NiRh₃Zn₄ in P4/mmm, no. 123 by r²SCAN -> a 2.966 Å, unit-cell edge length c 11.71 Å
Ga₆N₅P in R3, no. 146 by r²SCAN -> strong-absorption onset (α = 10 μm⁻¹) 3.692 eV, R(589 nm) 20.74 %, refractive index at a wavelength of 589 nm 2.661, k (589 nm) 0.162, refractive index at a wavelength of 193 nm 2.672, k (193 nm) 1.546
Al₃AuNi₄ in P4/mmm, no. 123, neutral Ni vacancy (V_{Ni}), 32-atom cell, chemical potentials of the pure elements by GGA-PBEsol -> E_f 0.97 eV
Cs3Al2GaBi3H3 in R3 by r²SCAN -> E_f -0.37 eV/atom
CdMg₃S₃Se in Pmmm, no. 47 by GGA-PBEsol -> longitudinal sound velocity vl (polycrystalline) 5.887 km/s, transverse sound velocity vt of the polycrystalline aggregate 3.412 km/s, θD^el 424.5 K
MgV2O5 in Cmcm, Cd substituting for V, 25% Cd by AM05 -> theoretical max. energy gap near EF 0.525 eV, theoretical energy gap between occupied and unoccupied states 0.000 eV
La2Cu3Si in P63/mmc, (10-10) surface, 4.8 Å film by r2SCAN+rVV10 -> surface energy per unit area 1.20 J m-2
AlB2-type B₂Mg, Sc on the Mg site (Sc_{Mg}), sublattice concentration 1/24 by r2SCAN+SOC -> DOS near EF (about ±0.4 eV) 0.208 states/eV per atom
AlGe₂Pt₇ in I4/mmm, no. 139 by r2SCAN-L -> DOS near EF (about ±0.4 eV) 0.415 states/eV per atom
CaMgCu in P4/nmm by HSE (remark: doubtful: it includes the strain energy of another functional's geometry) -> E_f -0.09 eV/atom
Zr2AuGe2 in P4/mbm, Hf substituting for Zr, 1 in 12 by PET-MAD-S 1.6 (machine-learned potential) -> substitutional energy 0.46 eV
Ag₃LaZn₂ in P6/mmm, no. 191, neutral La vacancy (V_{La}), 36-atom supercell by r2SCAN+SOC -> DOS near EF (about ±0.4 eV) 0.511 states/eV per atom
(110) HfInSc₂ surface in P4/mmm, no. 123, thickness t = 4.6 Å by mBEEF -> theoretical bandgap 0.00 eV
BaBi₂O₄ in C2/m, no. 12, freestanding sheet, number of layers: 1 by HSE06+D3(BJ) -> theoretical bandgap 4.42 eV
As₄W₅ in I4/m, no. 87 by GGA-PBEsol -> B0 187 GPa
VPd in P4/nmm, (100) surface, 4.6 Å film by HSE (remark: doubtful) -> work function φ 4.08 eV
Co₂GeNi₂Si₃ in Pm, no. 6, neutral Si vacancy (V_{Si}) (next to 4 Co, 2 Ni and 2 Si), 32-atom supercell by r²SCAN -> DOS near EF (about ±0.4 eV) 0.401 states/eV per atom
ordered Ga₀.₅Al₀.₅Sb in R3m, no. 160, neutral Sb vacancy (V_{Sb}) (next to 4 Al), 32-atom cell, chemical potentials of the pure elements by PET-OMat-S (machine-learned potential) -> E_f 3.19 eV
CuNiPd₆ in P4/mmm, no. 123, Fe on the Ni site (Fe_{Ni}), sublattice concentration 1/4 by r2SCAN+rVV10 -> DOS near EF (about ±0.4 eV) 0.999 states/eV per atom, spin polarization P close to the Fermi level -35.43 %, total magnetization of the cell 12.75 μ_B, largest atomic spin magnetic moment 3.589 μ_B
(110) AuFe₂Pt surface in P4/mmm, no. 123, thickness t = 5.7 Å by LDA -> net spin moment 1.62 μB/atom
Br₄NbOTl in C2, no. 5, freestanding sheet, number of layers: 1 by HSEsol -> ionization potential 7.22 eV
Ag₃Ti₄ in I4/mmm, no. 139, Hf on the Ti site (Hf_{Ti}) (site 1 of 2), sublattice concentration 1/20 by MS0 -> DOS near EF (about ±0.4 eV) 0.585 states/eV per atom
AsGa₆N₅ in Cm, no. 8, neutral Ga vacancy (V_{Ga}) (site 2 of 6), 24-atom supercell by HSE (remark: doubtful: a label or description may not fit the structure that was computed) -> DOS near EF (about ±0.4 eV) 0.171 states/eV per atom
(101) delta′-NTi₂ surface, thickness t = 7.4 Å by GGA-PBEsol -> work function φ 2.85 eV
VWSi4 in P4/mmm, (101) surface, 8.8 Å film by GGA-PBEsol -> work function φ 5.02 eV
(010) ordered MgS₀.₅Se₀.₅ surface in Pmmn, no. 59, thickness t = 16.0 Å by SCAN -> CBM depth below vacuum 2.68 eV
GaPd₂RhSc₄ in R-3m, no. 166 by HSE -> DOS near EF (about ±0.4 eV) 0.423 states/eV per atom
(110) CoFe₄NiPt₂ surface in P4mm, no. 99, thickness t = 3.8 Å by HSE -> net spin moment 2.10 μB/atom
CdGa2HfO6 in P-3m1 by GAM -> average electron effective mass 0.31 m0
(010) LaRhSi₂ surface in P2₁/m, no. 11, thickness t = 8.2 Å by HSEsol+SOC -> work function φ 3.72 eV
TaMo in P4/nmm, neutral Mo vacancy (14-fold site), 32-atom cell by GGA-PBEsol -> DOS near EF (about ±0.4 eV) 0.791 states/eV per atom
(010) MoV₃ surface in Cmcm, no. 63, thickness t = 4.2 Å by GGA-PBEsol -> DOS near EF (about ±0.2 eV) 1.666 states/eV per atom